Calculated properties

We ran r2SCAN on Sc substituting for Zr (Sc(Zr)) in HZO (HfZrO₄) (space group P2₁, #4) (ordered alloy) and found that its Bader charge of the Sc atom (defect charge +1) is 2.11 e and its Bader charge of the Sc atom (defect charge -1) is 2.14 e.